Calculated properties

Within r2SCAN meta-GGA, orthorhombic SrZnO2 (#62) is found to have a percent change in lattice parameter a per 1% change in volume of 0.42, a percent change in lattice parameter b per 1% change in volume of 0.27 and a percentage lattice strain Δc/c at 1% volume dilatation of 0.31. Within r2SCAN meta-GGA, tetragonal PrIr2Ge2 (#129) is found to have a percent change in lattice parameter a per 1% change in volume of 0.35 and a percentage lattice strain Δc/c at 1% volume dilatation of 0.31. tetragonal Nb4CrSi3 (#140) was studied in r2SCAN meta-GGA, where its percent change in lattice parameter a per 1% change in volume equals 0.32 and its percentage lattice strain Δc/c at 1% volume dilatation equals 0.35. Within r2SCAN meta-GGA, orthorhombic CaLu2O4 (#62) is found to have a percent change in lattice parameter a per 1% change in volume of 0.52, a percent change in lattice parameter b per 1% change in volume of 0.18 and a percentage lattice strain Δc/c at 1% volume dilatation of 0.31. Within r2SCAN meta-GGA, tetragonal Cu2MgSnSe4 (#111) is found to have a percent change in lattice parameter a per 1% change in volume of 0.33 and a percentage lattice strain Δc/c at 1% volume dilatation of 0.34. orthorhombic TaMn2B4 (#71) was studied in r2SCAN meta-GGA, where its percent change in lattice parameter a per 1% change in volume equals 0.28, its percent change in lattice parameter b per 1% change in volume equals 0.38 and its percentage lattice strain Δc/c at 1% volume dilatation equals 0.34. Within r²SCAN+rVV10, massicot (PbO) is found to have a percent change in lattice parameter a per 1% change in volume of 0.58, a percent change in lattice parameter b per 1% change in volume of 0.38 and a percentage lattice strain Δc/c at 1% volume dilatation of 0.04. Within r2SCAN meta-GGA, monoclinic Cu2Ti3O8 (#12) is found to have a percent change in lattice parameter a per 1% change in volume of 0.65, a percent change in lattice parameter b per 1% change in volume of 0.17 and a percentage lattice strain Δc/c at 1% volume dilatation of 0.25. 6H-CaAlSi was studied in r2SCAN meta-GGA (remark: In frozen waves, with the same functional and other k-points, the mode nearest to the one at 30 cm⁻¹ lies at 45, so that frequency is doubtful; In frozen waves, with the same functional and other k-points, the mode nearest to the one at 31 cm⁻¹ lies at 45, so that frequency is doubtful), where its percent change in lattice parameter a per 1% change in volume equals 0.18 and its percentage lattice strain Δc/c at 1% volume dilatation equals 0.63. alpha-AgSbS2 (#15) was studied in r2SCAN meta-GGA, where its percent change in lattice parameter a per 1% change in volume equals 0.08, its percent change in lattice parameter b per 1% change in volume equals 0.72 and its percentage lattice strain Δc/c at 1% volume dilatation equals 0.15. defect chalcopyrite ZnGa2S4 (I-4) was studied in r2SCAN meta-GGA, where its percent change in lattice parameter a per 1% change in volume equals 0.37 and its percentage lattice strain Δc/c at 1% volume dilatation equals 0.26. Within r2SCAN meta-GGA, monoclinic YSiF7 (#4) is found to have a percent change in lattice parameter a per 1% change in volume of 0.06, a percent change in lattice parameter b per 1% change in volume of 0.68 and a percentage lattice strain Δc/c at 1% volume dilatation of 0.30. Within r2SCAN meta-GGA, hexagonal La3NiPd2Sn3 (#189) is found to have a percent change in lattice parameter a per 1% change in volume of 0.37 and a percentage lattice strain Δc/c at 1% volume dilatation of 0.26. Within r2SCAN meta-GGA, Pt3Ga (I4/mcm) is found to have a percent change in lattice parameter a per 1% change in volume of 0.34 and a percentage lattice strain Δc/c at 1% volume dilatation of 0.32. Within r²SCAN+rVV10, Ge4TeSe3 (R3m) is found to have a percent change in lattice parameter a per 1% change in volume of 0.06 and a percentage lattice strain Δc/c at 1% volume dilatation of 0.87. Ga3AlP4 (I-42m) was studied in r2SCAN meta-GGA, where its percent change in lattice parameter a per 1% change in volume equals 0.34 and its percentage lattice strain Δc/c at 1% volume dilatation equals 0.33. BaPdAs2 (Cmcm) was studied in r2SCAN meta-GGA, where its percent change in lattice parameter a per 1% change in volume equals 0.37, its percent change in lattice parameter b per 1% change in volume equals 0.32 and its percentage lattice strain Δc/c at 1% volume dilatation equals 0.31. Within r2SCAN meta-GGA, monoclinic Ga2Al2GeO8 (#12) is found to have a percent change in lattice parameter a per 1% change in volume of 0.56, a percent change in lattice parameter b per 1% change in volume of 0.21 and a percentage lattice strain Δc/c at 1% volume dilatation of 0.18. Within r2SCAN meta-GGA, monoclinic MgCd2O3 (#9) is found to have a percent change in lattice parameter a per 1% change in volume of 0.38, a percent change in lattice parameter b per 1% change in volume of 0.25 and a percentage lattice strain Δc/c at 1% volume dilatation of 0.42. tetragonal BaPdGe3 (#107) was studied in r2SCAN meta-GGA, where its percent change in lattice parameter a per 1% change in volume equals 0.31 and its percentage lattice strain Δc/c at 1% volume dilatation equals 0.37. rhombohedral TiSe2 (#166) was studied in r²SCAN+rVV10 (remark: In frozen waves, with the same functional and other k-points, the mode nearest to the one at 123 cm⁻¹ lies at 134, so that frequency is doubtful), where its percent change in lattice parameter a per 1% change in volume equals 0.15 and its percentage lattice strain Δc/c at 1% volume dilatation equals 0.70. orthorhombic Cu2SnO3 (#44) was studied in r2SCAN meta-GGA, where its percent change in lattice parameter a per 1% change in volume equals -0.22, its percent change in lattice parameter b per 1% change in volume equals -0.12 and its percentage lattice strain Δc/c at 1% volume dilatation equals 1.33. tetragonal Ta2Si (#140) was studied in r2SCAN meta-GGA, where its percent change in lattice parameter a per 1% change in volume equals 0.33 and its percentage lattice strain Δc/c at 1% volume dilatation equals 0.35. orthorhombic Zr4GaC2 (#63) was studied in r2SCAN meta-GGA, where its percent change in lattice parameter a per 1% change in volume equals 0.30, its percent change in lattice parameter b per 1% change in volume equals 0.32 and its percentage lattice strain Δc/c at 1% volume dilatation equals 0.37.